Task: estimate the DFT-r2SCAN result for Ir3 Pm1 Si2 in Imma (remark: 4f moments left out).
Answer: magnetic moment per atom 0.0 μ_B/atom

Q: What does DFT-r2SCAN give for ThRh2Ge2 in I4/mmm?
A: The magnetic moment per atom is 0.0 μ_B/atom.

Q: What does DFT-r2SCAN give for Cd1 Cl4 Na2 in Pbam?
A: The magnetic moment per atom is 0.0 μ_B/atom.

Q: What does r2SCAN+rVV10 give for Hf2 N2 Po1 in C2/c?
A: The magnetic moment per atom is 0.0 μ_B/atom.

Task: estimate the DFT-r2SCAN result for Au1 Ca4 Si3 in Amm2.
Answer: magnetic moment per atom 0.0 μ_B/atom

Q: What does r2SCAN+rVV10 give for calcium tetrafluoroberyllate in I4<sub>1</sub>/a?
A: The magnetic moment per atom is 0.0 μ_B/atom.

Q: What does DFT-r2SCAN give for Al9 Ba1 Ni2 in P6/mmm?
A: The magnetic moment per atom is 0.0 μ_B/atom.

Q: What does DFT-r2SCAN give for Cu1 Si2 Zr1 in P4/nmm?
A: The magnetic moment per atom is 0.0 μ_B/atom.

Q: What does r2SCAN+rVV10 give for Cs3 I4 Re3 S4 in Fm-3m?
A: The magnetic moment per atom is 0.0 μ_B/atom.

Task: estimate the r2SCAN+rVV10 result for NaCl-type barium polonide.
Answer: magnetic moment per atom 0.0 μ_B/atom

Q: What does DFT-r2SCAN give for lithium titanium oxyphosphate in Aem2?
A: The magnetic moment per atom is 0.0 μ_B/atom.

Q: What does DFT-r2SCAN give for Ca2 Mg1 O6 Te1 in P-1?
A: The magnetic moment per atom is 0.0 μ_B/atom.

Q: What does DFT-r2SCAN give for O7 Sn1 Ti1 Y2 in Imma?
A: The magnetic moment per atom is 0.0 μ_B/atom.

Task: estimate the HSE06+D3 result for Br2 O1 Ta1 in C2/m.
Answer: magnetic moment per atom 0.0 μ_B/atom

Q: What does DFT-r2SCAN give for Ni2 Pd4 Pt3 V1 in Pm?
A: The magnetic moment per atom is 0.1 μ_B/atom.

Q: What does DFT-r2SCAN give for C4 Ir1 Nd2 Ni1 in Pmm2 (remark: 4f moments left out)?
A: The magnetic moment per atom is 0.0 μ_B/atom.

Q: What does DFT-r2SCAN give for Na4Lu3ScO8 in C2?
A: The magnetic moment per atom is 0.0 μ_B/atom.

Task: estimate the r2SCAN+rVV10 result for Ge2 Pt2 Th1 in I4/mmm.
Answer: magnetic moment per atom 0.0 μ_B/atom

Task: estimate the r2SCAN+rVV10 result for Cd1 Cl1 F1 in P4/nmm.
Answer: magnetic moment per atom 0.0 μ_B/atom

Q: What does DFT-r2SCAN give for O2 Rb1 Y1 in R-3m?
A: The magnetic moment per atom is 0.0 μ_B/atom.

Q: What does DFT-PBE give for As1 Cs1 Ir2 P1 in I4mm?
A: The magnetic moment per atom is 0.0 μ_B/atom.

Q: What does DFT-r2SCAN give for Al3 Ir2 Th1 in P6/mmm?
A: The magnetic moment per atom is 0.0 μ_B/atom.

Q: What does r2SCAN+U give for Mn1 O7 V2 in C2/m?
A: The magnetic moment per atom is 0.0 μ_B/atom.

Task: estimate the DFT-r2SCAN result for Pt4PbP in P4/nmm.
Answer: magnetic moment per atom 0.0 μ_B/atom